Cr8Co in I4/mmm, (100) surface, 8.4 Å thick film / DFT (PBEsol) (remark: doubtful) / work function: 3.87 eV
rhombohedral barium titanium oxide in R3m, Si atom occupying an O lattice site (Si(O)), 1 of 21 replaced / r2SCAN meta-GGA (remark: doubtful) / theoretical widest gap near the Fermi level: 1.269 eV [experiment: BaTiO3 (P4mm): band gap = 3.3 eV (n-type)]
SrCuGaN in P4/nmm, (100) surface, 11.2 Å film / r2SCAN meta-GGA / work function: 2.69 eV
HfZrSnS6 in R3, sheet, 3 layers / optB88-vdW / theoretical smallest direct gap: 1.109 eV